DFT-r2SCAN predicts that FeZn6 (space group Fm-3m) (+2% biaxial strain in the (111) plane) has a net magnetic moment of 0.22 μB/atom.